Calculated properties

## ordered Sn<sub>0.5</sub>Si<sub>0.5</sub>O<sub>2</sub> (P-42<sub>1</sub>m, No. 113), neutral Si monovacancy, 24-atom cell, from the pure elements
PBE results
formation energy: 12.99 eV